DFT results

Sm2OS2 (001) in P2_1/c, outermost layer S, subsurface S and O / r2SCAN / Δz of surface S (positive away from the slab center): -0.04 Å
orthorhombic palladium monosilicide (011), outermost layer Si, subsurface Pd / r2SCAN / Δz of surface Si (positive away from the slab center): -0.17 Å
CaPtSi (100) in P2_13, outermost layer Pt, subsurface Ca / r2SCAN / Δz of surface Pt (positive away from the slab center): -0.97 Å
KScO2 (0001) in R-3m, outermost layer half a layer of K, subsurface O / r2SCAN (remark: The ionisation energy lies outside the usual range, so it may be wrong; The electron affinity lies outside the usual range, so it may be wrong) / Δz of surface K (positive away from the slab center): -0.29 Å